First-principles data

Ru2Al3 in I4/mmm, Zn replacing Al (next to 6 Al and 8 Ru), substituted fraction x = 1/15 by SCAN (remark: doubtful: it includes the strain energy of another functional's geometry) -> energy of substitution 1.78 eV
sudovikovite (PtSe2), at a (0001) biaxial strain of +1.6% by GGA-PBE -> electronic density of states near the Fermi level (within about 0.4 eV) 0.256 states/eV per atom
Ge3Si3N8 in Cc, S replacing N (site 1 of 8), substituted fraction x = 1/16 by GGA-PBE -> calculated largest E_g near the Fermi energy 1.944 eV, calculated ε(lowest unoccupied) − ε(highest occupied) 0.000 eV
Mo4S7Se in P3m1 by GFN1-xTB (tight binding) -> calculated largest E_g near the Fermi energy 0.885 eV, calculated ε(lowest unoccupied) − ε(highest occupied) 0.885 eV